Simulation summary

Q: What does r2SCAN+U give for Ba2ThPuO6 [C2/m]?
A: The plutonium 6d occupation number per atom is 1.5, the normalized first moment of the occupied Pu 6d projected density of states about the VBM is -3.40 eV, the plutonium 5f occupation number per atom is 4.8, the normalized first moment of the occupied Pu 5f projected density of states about the VBM is -1.33 eV, the oxygen 2p occupation number per atom is 4.9 and the normalized first moment of the occupied O 2p projected density of states about the VBM is -2.63 eV.

Task: estimate the r2SCAN+rVV10 result for Rb3PaU2S6 [C2/m].
Answer: rubidium 4p occupation number per atom 6.0, centroid of the occupied Rb 4p PDOS (EF = 0) -12.77 eV, protactinium 6d occupation number per atom 2.5, protactinium 5f occupation number per atom 1.8, centroid of the occupied Pa 5f PDOS (EF = 0) -1.41 eV and uranium 6d occupation number per atom 2.2

Q: What does r2SCAN+rVV10 give for B1 lanthanum monosulphide?
A: The lanthanum 5d occupation number per atom is 2.1, the lanthanum 4f occupation number per atom is 0.2, the centroid of the occupied La 4f PDOS (EF = 0) is -2.43 eV, the sulfur 3p occupation number per atom is 4.5 and the centroid of the occupied S 3p PDOS (EF = 0) is -4.65 eV.

Task: estimate the r2SCAN result for MnRuIrGe [F-43m].
Answer: germanium 4s occupation number per atom 1.3, centroid of the occupied Ge 4s PDOS (EF = 0) -10.35 eV, germanium 4p occupation number per atom 2.9 and centroid of the occupied Ge 4p PDOS (EF = 0) -5.15 eV

Q: What does r2SCAN give for FeIr2Al4 [R-3m]?
A: The iron 3d occupation number per atom is 6.8, the centroid of the occupied Fe 3d PDOS (EF = 0) is -2.70 eV, the iridium 5d occupation number per atom is 8.3, the centroid of the occupied Ir 5d PDOS (EF = 0) is -3.39 eV, the aluminum 3p occupation number per atom is 2.2 and the centroid of the occupied Al 3p PDOS (EF = 0) is -4.17 eV.

Q: What does r2SCAN give for Ce5Al [P6/mmm]?
A: The cerium 5d occupation number per atom is 2.5, the centroid of the occupied Ce 5d PDOS (EF = 0) is -1.36 eV, the cerium 4f occupation number per atom is 1.1, the centroid of the occupied Ce 4f PDOS (EF = 0) is -0.44 eV, the aluminum 3p occupation number per atom is 1.8 and the centroid of the occupied Al 3p PDOS (EF = 0) is -1.64 eV.

Q: What does r2SCAN give for Sr3Au2Zn [Pnma]?
A: The gold 5d occupation number per atom is 9.9, the centroid of the occupied Au 5d PDOS (EF = 0) is -4.75 eV, the zinc 3d occupation number per atom is 10 and the centroid of the occupied Zn 3d PDOS (EF = 0) is -7.68 eV.

Task: estimate the r2SCAN result for Hf2WFe5B2 [P4/mbm].
Answer: hafnium 5d occupation number per atom 3.1, centroid of the occupied Hf 5d PDOS (EF = 0) -3.04 eV, tungsten 5d occupation number per atom 4.9, centroid of the occupied W 5d PDOS (EF = 0) -3.53 eV, iron 3d occupation number per atom 6.9 and centroid of the occupied Fe 3d PDOS (EF = 0) -2.16 eV

Q: What does r2SCAN give for Sc2PtAl3 [P6_3/mmc]?
A: The scandium 3d occupation number per atom is 1.8, the centroid of the occupied Sc 3d PDOS (EF = 0) is -1.81 eV, the platinum 5d occupation number per atom is 9.0, the centroid of the occupied Pt 5d PDOS (EF = 0) is -4.28 eV, the aluminum 3p occupation number per atom is 2.5 and the centroid of the occupied Al 3p PDOS (EF = 0) is -3.51 eV.

Q: What does r2SCAN+rVV10 give for Cs2Cd3Cl8 [C2/m]?
A: The cesium 5p occupation number per atom is 6.0, the normalized first moment of the occupied Cs 5p projected density of states about the VBM is -6.03 eV, the cadmium 4d occupation number per atom is 10, the normalized first moment of the occupied Cd 4d projected density of states about the VBM is -6.32 eV, the chlorine 3p occupation number per atom is 5.7 and the normalized first moment of the occupied Cl 3p projected density of states about the VBM is -1.15 eV.

Task: estimate the r2SCAN result for TiPd9Te2 [P4/mmm].
Answer: tellurium 5p occupation number per atom 3.9 and centroid of the occupied Te 5p PDOS (EF = 0) -4.95 eV

Task: estimate the r2SCAN result for LaAu2InAl [P4/nmm].
Answer: indium 5s occupation number per atom 1.2, centroid of the occupied In 5s PDOS (EF = 0) -5.68 eV, indium 5p occupation number per atom 2.2, centroid of the occupied In 5p PDOS (EF = 0) -2.96 eV, aluminum 3p occupation number per atom 2.4 and centroid of the occupied Al 3p PDOS (EF = 0) -2.97 eV

Q: What does r2SCAN give for La2PtSn4 [Amm2]?
A: The tin 5s occupation number per atom is 1.4, the centroid of the occupied Sn 5s PDOS (EF = 0) is -7.35 eV, the tin 5p occupation number per atom is 2.7 and the centroid of the occupied Sn 5p PDOS (EF = 0) is -2.54 eV.

Task: estimate the r2SCAN result for VCo15Ni4 [P4/mmm].
Answer: vanadium 3d occupation number per atom 3.9, centroid of the occupied V 3d PDOS (EF = 0) -2.73 eV, cobalt 3d occupation number per atom 7.7, centroid of the occupied Co 3d PDOS (EF = 0) -2.94 eV, nickel 3d occupation number per atom 8.8 and centroid of the occupied Ni 3d PDOS (EF = 0) -2.36 eV

Task: estimate the r2SCAN result for MgCo4Ga5 [P4/mmm].
Answer: cobalt 3d occupation number per atom 8.0, centroid of the occupied Co 3d PDOS (EF = 0) -1.77 eV, gallium 4s occupation number per atom 1.1, centroid of the occupied Ga 4s PDOS (EF = 0) -7.39 eV, gallium 4p occupation number per atom 2.4 and centroid of the occupied Ga 4p PDOS (EF = 0) -4.31 eV

Q: What does r2SCAN+rVV10 give for Ba4BiBr3 [Cmmm]?
A: The barium 5p occupation number per atom is 5.9, the centroid of the occupied Ba 5p PDOS (EF = 0) is -15.06 eV, the bismuth 6s occupation number per atom is 1.8, the centroid of the occupied Bi 6s PDOS (EF = 0) is -10.57 eV, the bismuth 6p occupation number per atom is 4.9 and the centroid of the occupied Bi 6p PDOS (EF = 0) is -2.13 eV.

Task: estimate the r2SCAN result for Ba2PdSn2 [C2/m].
Answer: barium 5p occupation number per atom 6.0, centroid of the occupied Ba 5p PDOS (EF = 0) -13.93 eV, palladium 4d occupation number per atom 9.5, centroid of the occupied Pd 4d PDOS (EF = 0) -2.74 eV, tin 5s occupation number per atom 1.6 and centroid of the occupied Sn 5s PDOS (EF = 0) -6.96 eV

Q: What does r2SCAN give for La3NiSn3Ge2 [P-62m]?
A: The lanthanum 5d occupation number per atom is 2.2, the centroid of the occupied La 5d PDOS (EF = 0) is -2.51 eV, the lanthanum 4f occupation number per atom is 0.2, the centroid of the occupied La 4f PDOS (EF = 0) is -1.66 eV, the nickel 3d occupation number per atom is 8.9 and the centroid of the occupied Ni 3d PDOS (EF = 0) is -1.78 eV.

Q: What does r2SCAN give for LaPdZn [P63/mmc]?
A: The lanthanum 5d occupation number per atom is 2.3, the centroid of the occupied La 5d PDOS (EF = 0) is -2.20 eV, the lanthanum 4f occupation number per atom is 0.2, the centroid of the occupied La 4f PDOS (EF = 0) is -1.83 eV, the palladium 4d occupation number per atom is 9.4 and the centroid of the occupied Pd 4d PDOS (EF = 0) is -3.21 eV.

Task: estimate the r2SCAN result for Ni15IrZn4 [P4/mmm].
Answer: nickel 3d occupation number per atom 8.9, centroid of the occupied Ni 3d PDOS (EF = 0) -1.99 eV, iridium 5d occupation number per atom 8.1, centroid of the occupied Ir 5d PDOS (EF = 0) -3.70 eV, zinc 3d occupation number per atom 10 and centroid of the occupied Zn 3d PDOS (EF = 0) -7.31 eV

Q: What does r2SCAN give for PbGaTaO5 [C2/c]?
A: The lead 6s occupation number per atom is 1.9, the normalized first moment of the occupied Pb 6s projected density of states about the VBM is -5.54 eV, the lead 6p occupation number per atom is 0.8, the normalized first moment of the occupied Pb 6p projected density of states about the VBM is -3.45 eV, the gallium 4s occupation number per atom is 0.5 and the normalized first moment of the occupied Ga 4s projected density of states about the VBM is -6.34 eV.

Task: estimate the r2SCAN result for NdRu4P12 [Im-3].
Answer: neodymium 5d occupation number per atom 2.1, centroid of the occupied Nd 5d PDOS (EF = 0) -3.96 eV, ruthenium 4d occupation number per atom 7.4, centroid of the occupied Ru 4d PDOS (EF = 0) -2.46 eV, phosphorus 3p occupation number per atom 3.4 and centroid of the occupied P 3p PDOS (EF = 0) -3.95 eV

Q: What does r2SCAN give for Mg6TiO8 [Fm-3m]?
A: The titanium 3d occupation number per atom is 2.0, the normalized first moment of the occupied Ti 3d projected density of states about the VBM is -2.98 eV, the oxygen 2p occupation number per atom is 5.4 and the normalized first moment of the occupied O 2p projected density of states about the VBM is -1.90 eV.

Task: estimate the r2SCAN+rVV10 result for Cs2TeBr4Cl2 [I4/mmm].
Answer: cesium 5p occupation number per atom 6.0, normalized first moment of the occupied Cs 5p projected density of states about the VBM -6.97 eV, tellurium 5s occupation number per atom 2.0, normalized first moment of the occupied Te 5s projected density of states about the VBM -10.82 eV, tellurium 5p occupation number per atom 2.8 and bromine 4p occupation number per atom 5.4